Calculated properties

Sr2Fe3CuAs4 in P42/mcm
functional: DFT (r2SCAN)
shear modulus: 30 GPa
Young's modulus: 78 GPa

SnH6C2P2O6 in P31c
functional: r²SCAN+rVV10
shear modulus: 13 GPa
Young's modulus: 31 GPa

Sr2Bi2O2Se3 in C2/m, #12
functional: DFT (r2SCAN)
shear modulus: 22 GPa
Young's modulus: 55 GPa

K2Si7As6 in C2/m, #12
functional: r²SCAN+rVV10
shear modulus: 16 GPa
Young's modulus: 41 GPa

Ho14Si3As13 in P-3m1
functional: DFT (r2SCAN)
shear modulus: 58 GPa
Young's modulus: 141 GPa

Rh3SbTe2 in P63/mmc, #194
functional: r²SCAN+rVV10
shear modulus: 49 GPa
Young's modulus: 131 GPa

Al in I-43m, #217
functional: DFT (r2SCAN)
shear modulus: 23 GPa
Young's modulus: 62 GPa
experiment: Al (Fm-3m): shear modulus = 26 GPa (typical value), Young's modulus = 70 GPa (thin rod)

Ni7Pd in Fm-3m, #225
functional: DFT (r2SCAN)
shear modulus: 94 GPa
Young's modulus: 243 GPa

Nb9Ir26Zn9 in C2/m, #12
functional: DFT (r2SCAN)
shear modulus: 158 GPa
Young's modulus: 396 GPa

Tm2ZrNi2 in Pnnm, #58
functional: DFT (r2SCAN)
shear modulus: 24 GPa
Young's modulus: 66 GPa

Sr2ThIr8PbGe6Si2 in P4/mmm
functional: DFT (PBEsol)
shear modulus: 77 GPa
Young's modulus: 193 GPa

Mg4Se3S in I-42m, #121
functional: r²SCAN+rVV10
shear modulus: 18 GPa
Young's modulus: 48 GPa

LiSr2SiCl in P63/mmc, #194
functional: r²SCAN+rVV10
shear modulus: 24 GPa
Young's modulus: 58 GPa

RbBaBiF6 in P3, #143
functional: r²SCAN+U
shear modulus: 21 GPa
Young's modulus: 56 GPa

BiFeO4 in I41md
functional: r²SCAN+U
shear modulus: 75 GPa
Young's modulus: 197 GPa

Cs4ZnSe3 in P21/m, #11
functional: DFT (r2SCAN)
shear modulus: 6 GPa
Young's modulus: 16 GPa